Calculations on Li2CdSnS4 (lithium cadmium tin sulfide) in I-42m with SevenNet-0 (machine-learned potential) yield a Hill-averaged shear modulus GH of 15.13 GPa, an E_VRH of 39.50 GPa, a second-order elastic constant C11 of 49.85 GPa, a second-order elastic constant C12 of 32.00 GPa, a second-order elastic constant C13 of 25.61 GPa and a second-order elastic constant C33 of 41.19 GPa.
Calculations on CdScSbS in R3m (on the lattice of CdInSbS) with DFT-PBEsol yield a Hill-averaged shear modulus GH of 7.99 GPa, an E_VRH of 22.52 GPa, a second-order elastic constant C11 of 49.42 GPa, a second-order elastic constant C12 of 30.60 GPa and a second-order elastic constant C13 of 37.44 GPa.
With PET-OMat-S+D3(BJ) (machine-learned potential), we obtain for Rb4CsI5 in Immm a Hill-averaged shear modulus GH of 4.80 GPa, an E_VRH of 12.56 GPa, a Poisson's ratio (Hill) of 0.309, a longitudinal acoustic velocity (polycrystalline average) of 2.188 km s⁻¹, a transverse acoustic velocity vT in polycrystalline form of 1.149 km s⁻¹ and a Debye temperature (elastic) of 103.4 K.
Calculations on Pb5SSe3Te in R3m with PET-OMat-S (machine-learned potential) yield a Hill-averaged shear modulus GH of 22.15 GPa, an E_VRH of 56.73 GPa, a second-order elastic constant C11 of 70.97 GPa, a second-order elastic constant C12 of 24.19 GPa, a second-order elastic constant C13 of 34.38 GPa and a second-order elastic constant C33 of 59.78 GPa.
Calculations on AgCd2AlTe4 (silver cadmium aluminum telluride) in I-42m with DFT-PBEsol yield a Hill-averaged shear modulus GH of 15.56 GPa, an E_VRH of 41.90 GPa, a second-order elastic constant C11 of 58.89 GPa, a second-order elastic constant C12 of 38.60 GPa and a second-order elastic constant C13 of 39.14 GPa.
Calculations on kravtsovite (PdAg2S) with MACE-MPA-0 (machine-learned potential) yield a Hill-averaged shear modulus GH of 12.89 GPa, an E_VRH of 36.48 GPa, a Poisson's ratio (Hill) of 0.415, a longitudinal acoustic velocity (polycrystalline average) of 3.276 km s⁻¹, a transverse acoustic velocity vT in polycrystalline form of 1.251 km s⁻¹ and a Debye temperature (elastic) of 161.7 K.
With PET-OMat-S (machine-learned potential), we obtain for intermetallic Ni4Re in I4/m a Hill-averaged shear modulus GH of 106.9 GPa, an E_VRH of 278.6 GPa, a second-order elastic constant C11 of 344.7 GPa, a second-order elastic constant C12 of 169.1 GPa, a second-order elastic constant C13 of 194.7 GPa and a second-order elastic constant C33 of 316.4 GPa.
Calculations on C5As4 in R3c with PET-MAD-S 1.6+D3(BJ) (machine-learned potential) (remark: doubtful: the cell is unstable against strain in DFT) yield a Hill-averaged shear modulus GH of 8.00 GPa, an E_VRH of 17.53 GPa, a second-order elastic constant C11 of 17.22 GPa, a second-order elastic constant C12 of 6.44 GPa, a second-order elastic constant C13 of -5.17 GPa and a second-order elastic constant C33 of 39.36 GPa.
With PET-OMat-S (machine-learned potential), we obtain for In3As2Sb in P-3m1 a Hill-averaged shear modulus GH of 15.85 GPa, an E_VRH of 43.15 GPa, a second-order elastic constant C11 of 74.54 GPa, a second-order elastic constant C12 of 37.59 GPa, a second-order elastic constant C13 of 41.87 GPa and a second-order elastic constant C33 of 74.80 GPa.
Calculations on intermetallic Ti4ZrFe5 in P4/mmm with MACE-MPA-0 (machine-learned potential) yield a Hill-averaged shear modulus GH of 77.77 GPa, an E_VRH of 202.8 GPa, a second-order elastic constant C11 of 319.8 GPa, a second-order elastic constant C12 of 83.35 GPa, a second-order elastic constant C13 of 112.2 GPa and a second-order elastic constant C33 of 294.3 GPa.
With MACE-MPA-0 (machine-learned potential), we obtain for ScYAl2O6 (scandium yttrium aluminum oxide) in P-3m1 a Hill-averaged shear modulus GH of 85.92 GPa, an E_VRH of 221.2 GPa, a second-order elastic constant C11 of 252.6 GPa, a second-order elastic constant C12 of 121.0 GPa, a second-order elastic constant C13 of 138.4 GPa and a second-order elastic constant C33 of 263.7 GPa.
With SevenNet-0 (machine-learned potential), we obtain for KIrO2 (potassium iridium oxide) in P-3m1 a Hill-averaged shear modulus GH of 24.98 GPa, an E_VRH of 68.40 GPa, a second-order elastic constant C11 of 169.4 GPa, a second-order elastic constant C12 of 86.48 GPa, a second-order elastic constant C13 of 36.63 GPa and a second-order elastic constant C33 of 140.8 GPa.